compound, space group, system, functional, minimum P-Cu distance [angstrom], displacement of P from the ideal lattice site [angstrom]
copper (Cu), Fm-3m, "Si-P complex formed by replacing two Cu atoms with one Si and one P, 108-site supercell, pair separation 4.40 Å, lattice-site separation 4.37 Å, 2 common host neighbors", r2SCAN, 2.51, 0.02